First-principles data

crystal, symmetry, system, method, remark, result
bare Ru(0001), -, "reaction Ru(dmbd)(CO)3 → Ru(dmbd)(CO)3* (between the inhibitors; Ru(dmbd)(CO)3 = tricarbonyl(2,3-dimethylbutadiene)ruthenium) at a full inhibitor layer of ethanol (bound by EtOH → C2H5O* + ½ H2; 5.7 per nm²), less one molecule per cell,, 1.57 nm² cell", optB88-vdW//r²SCAN+rVV10, "not checked against measurements; the inhibitors move aside, over an unknown barrier; the top may be a constrained point on the way into the layer", transition-state energy (relative to the separated reactants) 1.23 eV; activation barrier (from the adsorbed state) 1.78 eV
"2 QL α-In2Se3 film (AcBbA BcCaB from bottom to top, four-coordinate sides face to face)", -, "layers pressed together at 1 GPa, registry given from bottom to top, anions as capital letters", rev-vdW-DF2, "not checked against measurements; a layer's own planes slip at some shifts, so it may keep its form only by symmetry", calculated band gap 0.46 eV
a-InGaZnO (In:Ga:Zn = 2:2:1), -, "H atom (of a hydroxyl; nearest O at 1.044 and 1.34 Å; its O has Zn at 1.93 Å (which has 4 O), In at 2.13 Å (6 O), In at 2.29 Å (5 O)) at interstitial H (charge -1; as a hydroxyl; nearest metals Zn at 2.3 Å, Ga at 2.4 Å, Ga at 2.4 Å, In at 2.8 Å and In at 2.9 Å)", DFT (r2SCAN), "such values missed their lab check, which had only other elements; a learned potential made the glass; it may ionize in a larger cell; metals trap two of the electrons, and in HSE06 such forms are almost never as stable as charge +1", quadrupole coupling C_Q of ²H 0.116 MHz; field-gradient asymmetry η 0.14
unpassivated AlN(10-10) surface, -, "etch step *AlCl2 + HCl(g) → *AlCl2-Cl + H (on 1 N) (HCl splitting its H-Cl bond; once the site has reacted with 2 HCl), 0.93 nm² surface cell", r²SCAN+rVV10, the reference surface relaxed to a lower form; the saddle covers only a later part of the step; the site starts with other ligands than the equation's; charges from the smooth valence density, Bader charge of the reacting Al atom at the transition state 2.40 e; Bader charge of the reacting N atom at the transition state -2.04 e; Bader charge of the reacting Cl atom at the transition state -0.83 e; Bader charge of the reacting H atom at the transition state 0.42 e
AlRu, "Pm-3m, no. 221", aluminum vacancy (V_Al), DFT (r2SCAN), not checked against measurements; its lowest form is Ru vacancy plus Ru on Al's site; uses lower magnetic states in which it wasn't relaxed, migration volume -0.1 Å³; Vineyard attempt frequency 59 THz; magnitude of the saddle's imaginary frequency 2.2 THz
substitutional Sn impurity at a lattice site 4.6 Å beneath the (110) surface of Ta, -, -, rev-vdW-DF2, -, height of Sn above the clean surface's top atoms -4.56 Å; displacement of Sn from the lattice site 0.02 Å; distance from Sn to the nearest Ta 2.94 Å; Bader charge of Sn -0.68 e; largest displacement of a host atom 0.12 Å
amorphous In-Ga-Zn oxide (In:Ga:Zn = 10:1:1), -, "O atom (bonded to 4 In; 3.66 Å from the defect) at interstitial H (charge -1; as a hydroxyl; nearest metals Ga at 2.4 Å, In at 2.4 Å, Zn at 2.6 Å, In at 2.8 Å and In at 3.1 Å)", HSE06 on r²SCAN geometries, "such values missed their lab check; a learned potential made the glass; metals trap two of the electrons, and in HSE06 such forms are almost never as stable as charge +1; includes a lasting rearrangement of the glass", quadrupole coupling C_Q of ¹⁷O 2.90 MHz
4-layer-thick MoS2 film with an AbA–CaC–AcA–CaC stacking pattern, -, "stacking order: bottom → top, anions: uppercase", rev-vdW-DF2 with spin-orbit coupling, not checked against measurements, mean electrostatic potential at layer 2's atoms minus layer 1's (from the bottom) 69.8 mV; mean electrostatic potential at layer 3's atoms minus layer 2's (from the bottom) -0.3 mV; mean electrostatic potential at layer 4's atoms minus layer 3's (from the bottom) -8.7 mV